| Crystal | Space group | Functional | B_0 [GPa] |
|---|---|---|---|
| Ag2In3 | P-3m1 | MACE-MPA-0 (machine-learned potential) | 46 |